TaV2MoSe6 in R3 by PBE (remark: doubtful) => density of states within about 0.2 eV of the Fermi level 0.480 states/eV per atom, largest spin moment on one atom 1.905 μB
TaRuIrCo in #47 by PBEsol => density of states within about 0.2 eV of the Fermi level 0.874 states/eV per atom, mean Fermi velocity 3.871 10⁵ m/s, shear modulus (Hill average) 162.9 GPa, Young's modulus (Hill average) 416.1 GPa, Poisson's ratio (Hill average) 0.277, longitudinal speed of sound in a polycrystal 5.695 km/s
cubic Laves phase ZrCo2, ferromagnetic order by rSCAN => density of states within about 0.2 eV of the Fermi level 0.678 states/eV per atom, spin polarisation near the Fermi level 22.81 %, largest spin moment on one atom 1.268 μB
LaIr5 in #191 by PBEsol => density of states within about 0.2 eV of the Fermi level 1.259 states/eV per atom
TaCd3 in #221 by SCAN => density of states within about 0.2 eV of the Fermi level 0.341 states/eV per atom, mean Fermi velocity 5.752 10⁵ m/s
HfSnSe4 in #166 by PBE => density of states within about 0.2 eV of the Fermi level 0.346 states/eV per atom
AuCd in #187 by PBEsol => density of states within about 0.2 eV of the Fermi level 0.316 states/eV per atom
cubic perovskite BaCrO3 by LDA (remark: not the ground state) => density of states within about 0.2 eV of the Fermi level 0.734 states/eV per atom, spin polarisation near the Fermi level 83.78 %, largest spin moment on one atom 1.697 μB
PtAuCu2Zn4 in #47 by TPSS => density of states within about 0.2 eV of the Fermi level 0.264 states/eV per atom
CuCo2CrO4 in #12, biaxial ε∥ = -1%, (001) plane by LDA => density of states within about 0.2 eV of the Fermi level 0.279 states/eV per atom, spin polarisation near the Fermi level 11.33 %, largest spin moment on one atom 3.351 μB
NiCu4 in #166, ε_[0001] = -1.2%, uniaxial by PBEsol => density of states within about 0.2 eV of the Fermi level 0.473 states/eV per atom, energy relative to the unstrained cell 1.789 meV/atom
Hf2CN in #166 by LDA => density of states within about 0.2 eV of the Fermi level 0.229 states/eV per atom, mean Fermi velocity 8.870 10⁵ m/s
TiTaC2 in #166, biaxial ε∥ = +1.5%, (0001) plane by PBE => density of states within about 0.2 eV of the Fermi level 0.295 states/eV per atom, mean Fermi velocity 6.633 10⁵ m/s
ZrTiBr3Cl3 in #157, biaxial ε∥ = +1%, (0001) plane by PBE+D3(BJ) => density of states within about 0.2 eV of the Fermi level 0.538 states/eV per atom, spin polarisation near the Fermi level 80.42 %, largest spin moment on one atom 0.323 μB, energy relative to the unstrained cell 0.203 meV/atom, mean in-plane stress, positive in tension 0.250 GPa
B2 TiPt by PBE => density of states within about 0.2 eV of the Fermi level 1.470 states/eV per atom, mean Fermi velocity 3.779 10⁵ m/s, elastic constant C11 153.3 GPa, elastic constant C12 200.0 GPa, elastic constant C44 49.88 GPa
Ni3Zn3Ge2 in #25, +2.25% shear, axes [001] and [010] by r2SCAN => density of states within about 0.2 eV of the Fermi level 0.373 states/eV per atom, energy relative to the unstrained cell 0.940 meV/atom, shear stress 1.049 GPa
SnGe in #166 by r²SCAN+rVV10 => density of states within about 0.2 eV of the Fermi level 0.163 states/eV per atom, mean Fermi velocity 5.158 10⁵ m/s
Pt2ZnSn in F-43m, at 12 GPa by rev-vdW-DF2 => density of states within about 0.2 eV of the Fermi level 0.489 states/eV per atom, mean Fermi velocity 6.985 10⁵ m/s
Ga4AsSb3 in R3m by LAK (remark: doubtful) => density of states within about 0.2 eV of the Fermi level 0.012 states/eV per atom
Li2O3 in #224 by PBE (remark: doubtful) => density of states within about 0.2 eV of the Fermi level 0.438 states/eV per atom
Zr2Cr2WRe in #12, with the lattice vectors of Zr2V2WRe by PBEsol => density of states within about 0.2 eV of the Fermi level 0.610 states/eV per atom
B2 CdAg by r²SCAN+rVV10 => density of states within about 0.2 eV of the Fermi level 0.238 states/eV per atom, mean Fermi velocity 16.20 10⁵ m/s
bct tin in #139 by WC+SOC => density of states within about 0.2 eV of the Fermi level 0.538 states/eV per atom, mean Fermi velocity 15.07 10⁵ m/s
Ba2BiNbO6 in #123 by SCAN => density of states within about 0.2 eV of the Fermi level 0.118 states/eV per atom
Ti3Zn in Pmm2, +0.75% biaxial strain in the (001) plane by LDA (VWN) => density of states within about 0.2 eV of the Fermi level 1.062 states/eV per atom, mean Fermi velocity 1.502 10⁵ m/s
Ca4Cu2PbBi in #166 by PBE (remark: doubtful) => density of states within about 0.2 eV of the Fermi level 0.284 states/eV per atom
TiZrPTe2, 2D sheet, uniaxially strained in-plane by +2.4%, normal to a shortest lattice vector by rSCAN => density of states within about 0.2 eV of the Fermi level 0.390 states/eV per atom
HgGaSeTe in P-6m2, on the lattice of InGaSeTe by AM05 => density of states within about 0.2 eV of the Fermi level 0.494 states/eV per atom
In2PSb in #156, biaxial ε∥ = +0.5%, (0001) plane by PBE+D3 => density of states within about 0.2 eV of the Fermi level 0.050 states/eV per atom
EuAg3Hg2 in #65 by LDA (VWN) (remark: doubtful) => density of states within about 0.2 eV of the Fermi level 0.740 states/eV per atom, spin polarisation near the Fermi level 38.14 %
Si2VMo2N5 in #160, ε_[0001] = -0.75%, uniaxial by LDA => density of states within about 0.2 eV of the Fermi level 0.466 states/eV per atom
La2Sc2SnSi in I4mm by PBE => density of states within about 0.2 eV of the Fermi level 1.404 states/eV per atom